compound	symmetry	case	method	remark	result
hexagonal NbRh3	P63/mmc	-	r2SCAN + SOC	not checked against measurements	electron-phonon coupling constant λ 0.293; transport electron-phonon coupling constant λ_tr (along a) 0.285; transport electron-phonon coupling constant λ_tr (along c) 0.300; logarithmic average phonon energy ω_log 21.2 meV
SiCl4 adsorbed on bare WC(0001), ending in W	-	coverage 1.14 per nm², intact	r2SCAN+rVV10	at best metastable, as a reacted form is lower in r2SCAN+rVV10	deformation energy of the surface 0.06 eV; deformation energy of the adsorbate 0.02 eV; interaction energy of the deformed adsorbate and surface -0.90 eV; nonlocal dispersion term of the adsorption energy -0.58 eV; zero-point energy change on adsorption 0.01 eV; highest harmonic wavenumber of the adsorbate 598 cm-1
perovskite SrTiO3 with 1 Zn for Ti and 2 Ta for Ti in 4 formula units	-	lowest arrangement found, stress-free, space group P1	HSE06 on r2SCAN+rVV10 geometries	not checked against measurements	calculated band gap 2.9 eV
OH-terminated α-cristobalite SiO2(101) with 4.9 single Si-OH groups per nm²	-	band of the rock of SiH3 bonded to O (2 modes per cell) at the reacting site after the step Hf-O-H* + SiH3(NiPr2) → Hf-O-SiH3* + HNiPr2 (earlier: HfCl4 binds at O-H and loses Cl as HCl, then H2O replaces the grafted group's Cl with OH, releasing HCl (three times)), 1.6 nm² cell	r2SCAN+rVV10	not checked against measurements; the product may have lower forms	infrared intensity (per cell, field normal to the surface) 27 km/mol
monoclinic ordered In0.125Al0.875N	Cm	La(In) defect, an ordered alloy, with chemical potentials relative to the elements of -2.89 eV for La and 0 eV for In	r2SCAN with HSE06 band edges + a polaron self-interaction correction	not checked against measurements	formation energy with Fermi level at valence band top (charge +1) 1.84 eV
gas-phase reaction SbH3 → SbH2 + H	-	-	a collision-limit estimate on PBE0-D3(BJ)	not checked against measurements	log10 of an upper bound on the high-pressure rate constant in s⁻¹ (200 °C) -13.0; log10 of an upper bound on the high-pressure rate constant in s⁻¹ (300 °C) -7.8; log10 of an upper bound on the high-pressure rate constant in s⁻¹ (400 °C) -4.1
a Si dangling bond (backed by one Ge, one O and one Si) near the interface of HfO2/SiO2 on Si0.75Ge0.25(001) strained to Si	-	0.6 Å into the Si0.75Ge0.25 from interface 1, the upper (001) face of Si0.75Ge0.25 against SiO2, total charge 0, reaction: Si-F + H2O → Si-OH + HF	r2SCAN + transition-state theory with a kT/h prefactor	one path at one site in one model; more than one step, with one saddle converged; not checked against measurements	log10 of the zero-point-corrected forward rate per second (at 125 °C) -27.8; log10 of the zero-point-corrected forward rate per second (at 400 °C) -10.9; log10 of the zero-point-corrected reverse rate per second (at 125 °C) -4.3; log10 of the zero-point-corrected reverse rate per second (at 400 °C) 3.0
Cu (111), bare	-	reaction Hf(NMe2)4 → Hf(NMe2)3* + NMe2* (Hf(NMe2)4 = tetrakis(dimethylamido)hafnium) at a full inhibitor layer of ethanol (bound by EtOH → C2H5O* + ½ H2; 4.7 per nm²), less one molecule per cell,, 1.48 nm² cell	optB88-vdW//r2SCAN+rVV10	not checked against measurements; an unconfirmed saddle; the inhibitors move aside, over an unknown barrier	transition-state energy (relative to the separated reactants) -0.09 eV; activation barrier (from the adsorbed state) 0.91 eV
ZB InAs	-	Cu(i) defect, charge +1	HSE06	-	distance from Cu to As (the 3 nearest As) 2.51 Å; distance from Cu to In (the 3 nearest In) 2.83 Å; distance from Cu to As (the 4th nearest As) 3.30 Å
bond-breaking step that turns adsorbed CH3NH into adsorbed CH2NH plus hydrogen adatom on Hf/N-terminated HfN(100)	-	-	harmonic transition-state theory on optB88-vdW//rev-vdW-DF2	the same calculation in rev-vdW-DF2 missed its lab check on barriers; the program warned about an electronic state	log10 of the forward rate constant in s⁻¹ (200 °C) 5.8; log10 of the forward rate constant in s⁻¹ (300 °C) 7.1; log10 of the forward rate constant in s⁻¹ (400 °C) 8.0; log10 of the backward rate constant in s⁻¹ (300 °C, per site at unit coverages) 5.7
CrB-type VB	-	-	LAK	not checked against measurements	ballistic conductance per area (across the (001) plane) 0.597 ×10¹⁵ S/m²; ballistic conductance per area (across the (100) plane) 0.464 ×10¹⁵ S/m²; ballistic conductance per area (across the (010) plane) 0.587 ×10¹⁵ S/m²; ballistic conductance per area (across the (110) plane) 0.481 ×10¹⁵ S/m²; ballistic conductance per area (across the (101) plane) 0.528 ×10¹⁵ S/m²; ballistic conductance per area (across the (011) plane) 0.598 ×10¹⁵ S/m²
bare amorphous InGaZnO4	-	C atom (bonded to 3 F and C; C-F 1.33 to 1.34 Å, C-C 1.55 Å) of intact adsorbed hexafluoroacetylacetone (enol), coverage 0.86 per nm²	PBEsol ΔSCF on r2SCAN+rVV10 geometries	not checked against measurements; one small patch, and a learned potential made the glass; at best metastable, as a reacted form is lower; a bond of the surface opens	core-level C 1s binding-energy shift (relative to C bonded to 3 F and C in gaseous Hhfac, 1.34, 1.34, 1.34 and 1.52 Å from its heavy neighbours) -1.41 eV
added Cu atom in a-SiN:H (H content 20 at.%)	-	charge 0, mean over cells' lowest sites	PBEsol on r2SCAN geometries	not checked against measurements; the glass is a bond-switching model; the glass settled further in some cells; the guest binds to a flaw of the glass in some cells	solution energy (against bulk Cu) 2.06 eV; solution energy (against a free Cu atom) -2.02 eV
gaseous bis(ethylcyclopentadienyl)magnesium (Mg(EtCp)2)	-	C atom (bonded to 3 C and Mg; one of 2 alike), isolated molecule	r2SCAN ΔSCF on r2SCAN+rVV10 geometries	its lab check passed, but lacked some of these elements	core-level C 1s binding energy (from the vacuum level, calibrated to one measured line) 289.80 eV; core-level C 1s binding-energy shift (relative to C bonded to 4 H in gaseous CH4) -1.04 eV; initial-state part of the C 1s shift (relative to C bonded to 4 H in gaseous CH4) 0.60 eV; final-state (screening) part of the C 1s shift (relative to C bonded to 4 H in gaseous CH4) -1.64 eV
gaseous TiF2(OH)2	-	name: difluorodihydroxotitanium	B2GP-PLYP-D3(BJ)//ωB97X-D3(BJ)	not checked against measurements	vertical ionization energy 12.52 eV; adiabatic ionization energy 11.42 eV; vertical electron affinity -0.15 eV; adiabatic electron affinity 0.89 eV; anion vertical detachment energy 1.78 eV
N2 adsorbed on Rh(211)	-	-	detailed balance with unit sticking on RPBE//rev-vdW-DF2	the same calculation in rev-vdW-DF2 missed its lab check on binding energies	log10 of the desorption rate constant in s⁻¹ (200 °C) 10.6; log10 of the desorption rate constant in s⁻¹ (300 °C) 11.3; log10 of the desorption rate constant in s⁻¹ (400 °C) 11.8
[Co(C2H7O7P2)(H2O)4]⁺(aq)	-	octahedral, quartet, ligand bound by 2 phosphoryl O, protonated at alcohol O and phosphoryl O ×3; ligand, in any protonation state: 1-hydroxyethane-1,1-diphosphonate	B3LYP-D4/C-PCM with no outer waters	-	shortest bond length from Co to the ligand's phosphoryl O 2.077 Å; longest bond length from Co to the ligand's phosphoryl O 2.133 Å; shortest bond length from Co to water 2.107 Å; longest bond length from Co to water 2.211 Å
*TaCl5 + *SiI3 → *TaCl4 + *SiClI3 on Si-terminated TaSi2(10-12)	-	-	harmonic transition-state theory on RPBE//rev-vdW-DF2	further bonds break past the saddle	log10 of the forward rate constant in s⁻¹ (200 °C, per site at unit coverages) -0.6; log10 of the forward rate constant in s⁻¹ (300 °C, per site at unit coverages) 1.7; log10 of the forward rate constant in s⁻¹ (400 °C, per site at unit coverages) 3.3; log10 of the backward rate constant in s⁻¹ (300 °C, per site at unit coverages) 6.6
*SiH3N(CH3)2 → *SiH2N(CH3)2 + *H on NiSi2(111) (Si-terminated)	-	-	RPBE//rev-vdW-DF2	-	energy of the transition state relative to the gas-phase reactant 0.48 eV
SrAuSi3	I4mm	r2SCAN structure	LAK + Boltzmann transport with a constant mean free path	the same calculation in r2SCAN missed its lab check; so anisotropic that a polycrystal's value can lie far from the mean	apparent carrier density from the size of the mean Hall coefficient at 295 K 0.801 ×10²² cm⁻³; Hall mobility at 295 K per nm of mean free path 4.22 cm²/(V s)
polar Pca2₁ ZrO2 with cation-site fractions of 6.25% Y and 6.25% Ta	-	(001) film at 0% biaxial strain, one quasi-random Zr28Y2Ta2O64 cell	LDA	not checked against measurements	calculated band gap (counting any defect levels) 3.6 eV
interstitial H in non-crystalline In-Ga oxide of metal ratio In:Ga = 1:1	-	mean over sites	DD-PBE0	a learned potential made the glass; not checked against measurements; some of its traps are shallow in r2SCAN, and may ionise in a larger cell	transition level below conduction band (+1/-1) -0.36 eV; transition level below conduction band (+1/-1, after any downhill hop at each charge) -0.36 eV
the gas-phase dissociative electron attachment e⁻ + SiHBr → SiBr⁻ + H	-	-	B2GP-PLYP-D3(BJ)//ωB97X-D3(BJ)	not checked against measurements	thermochemical threshold energy at 0 K 1.69 eV
single W atom on freestanding 1H-MoTe2 monolayer with one Te vacancy in the top Te layer	-	-	RPBE on r2SCAN+rVV10 geometries	the same calculation in r2SCAN+rVV10 missed its lab check	binding energy (at its deepest site, against the free atom, positive if bound) 5.37 eV; energy relative to the free atom (at the transition state for passing through) -0.81 eV; energy relative to an adatom on the pristine sheet (at its deepest site) -4.31 eV; energy relative to an adatom on the pristine sheet (at the transition state for passing through) 0.26 eV
gas-phase oxidative addition Rh(EtCp)(CO) + HCl → RhH(EtCp)Cl(CO)	-	-	r2SCAN-D4//ωB97X-D3(BJ)	the same calculation in ωB97M-V missed its lab check on transition metals' reaction enthalpies	reaction enthalpy at 298 K -183.0 kJ/mol
a-Si3N4 with 4.3 NH2/nm² and 4.3 NH/nm²	-	reaction N-H* + GeCl4 → N-GeCl3* + HCl, 1.16 nm² cell, gas at 10 Pa	transition-state theory on HSE06-D3(BJ)//r2SCAN+rVV10	r2SCAN+rVV10 missed its lab check on sticking probabilities; its edge-sharing tetrahedra may be unusually reactive; one patch of a glass that a learned potential made; the adsorbed by-product has given its proton to another atom; the slab has a lower form	log10 of the reverse rate constant in s⁻¹ (250 °C) 10.6
NH2/H-terminated Si(100)-(2×1) (one of each per dimer, all NH2 on the same side of the dimer row)	-	band of the Mo-Cl stretch of Cl bonded to Mo (mixed with the wag of NH2 bonded to Si; 2 modes per cell) at the reacting site after the step N-H* + MoO2Cl2 → N-MoO2Cl* + HCl, 1.2 nm² cell	PBEsol	not checked against measurements; the product may have lower forms; rough, from few k-points	infrared intensity (per cell, summed over both in-plane directions) 580 km/mol
tetragonal IrO2	P42/mnm	solute Cu atoms, rich limits set by the pure elements or spontaneous vacancies, ignoring other compounds	optB86b-vdW on r2SCAN geometries	not checked against measurements; a structure wasn't relaxed in its final electronic state; this route is in doubt	equilibrium activation energy of diffusion as an interstitial, from its most stable site (Ir-rich) 2.19 eV; equilibrium activation energy of diffusion as an interstitial, from its most stable site (O-rich) 5.03 eV
BF* dissociation to B* and F* on the Mo(321) surface	-	-	harmonic transition-state theory on optB88-vdW//rev-vdW-DF2	the same calculation in rev-vdW-DF2 missed its lab check on barriers	log10 of the forward rate constant in s⁻¹ (200 °C) 5.9; log10 of the forward rate constant in s⁻¹ (300 °C) 7.0; log10 of the forward rate constant in s⁻¹ (400 °C) 7.8; log10 of the backward rate constant in s⁻¹ (300 °C, per site at unit coverages) 3.3
amorphous In-Ga-Zn-O (In:Ga:Zn = 2:1:2)	-	O atom (bonded to 1 In, 1 Ga and 2 Zn; 3.39 Å from the defect) at an O vacancy holding one H (charge +1; as H on metal; the missing O was bonded to 2 In and 2 Zn; nearest metals Zn at 1.8 Å, Zn at 1.9 Å, In at 2.2 Å, In at 2.6 Å and Ga at 3.4 Å)	r²SCAN	such values missed their lab check; a learned potential made the glass	quadrupole coupling C_Q of ¹⁷O 1.40 MHz; field-gradient asymmetry η 0.64
Si DB with Si_2O backbonding near the HfSiO4/Si(001) interface	-	0.6 Å into the Si from interface 2, the lower (001) face of Si against HfSiO4, total charge 0, reaction: Si-H → bare Si + H in a nearby bond	r2SCAN + transition-state theory with a kT/h prefactor	one path at one site in one model; the same calculation in HSE06 missed its lab check	log10 of the zero-point-corrected forward rate per second (at 125 °C) -20.3; log10 of the zero-point-corrected forward rate per second (at 400 °C) -6.5
reaction CH2CHC(C)O* + O* → CHCHC(C)O* + OH* on the Ru(10-15) surface	-	-	r2SCAN+rVV10//rev-vdW-DF2	the same calculation in rev-vdW-DF2 missed its lab check	activation barrier from the separately adsorbed reactants 1.84 eV